Computed values

We ran r2SCAN molecular dynamics on the recoil ejection of CuH from the surface of initially clean Cu(111) with 1.5 H atoms added per nm² (recoil of 4.856 eV along the outward normal given to the entire CuH group with the ligands it shares with neighbours, 9 Cu–Cu and 2 H–Cu surface bonds, Cu 0.96 Å beneath the top atom, cell area 0.66 nm², 0 K, one trajectory) and found that its net restoring force F acting on the recoiling CuH at 145.28 fs is 0.50 eV/Å and its net restoring force F acting on the recoiling CuH at 192.39 fs is 0.26 eV/Å.